Computed values

[DD-r²SCANH with spin-orbit coupling] CdSb2O4 in C2/m: calculated band gap = 4.0 eV